Computed values

| Formula | Symmetry | Theory | Remark | Mixing enthalpy with respect to C2/m As2Te3 and C2/m As2S3 [meV/atom] |
|---|---|---|---|---|
| As4Te3S3 | Cm | LDA | doubtful: it includes the strain energy of another functional's geometry | 15.14 |